DFT results

Crystal; System; Method; Remark; Core-level C 1s binding-energy shift (relative to C bonded to 2 H, O and C in gaseous Hf(OEt)4) [eV]
amorphous SiO2 with 4.1 OH groups/nm²; "C atom (in C8H20HfO4; bonded to 2 H, O and C; C-O 1.45 Å, C-C 1.51 Å) of reacted Hf(OEt)4 (split into C6H15HfO3 (on O) and C2H5O (on Si)), adsorbate coverage of 0.34 per nm²"; HSE06 ΔSCF on r2SCAN+rVV10 geometries; "not checked against measurements; one small patch, and a learned potential made the glass; the surface is metastable, as it has a lower form; other products may be lower"; 0.42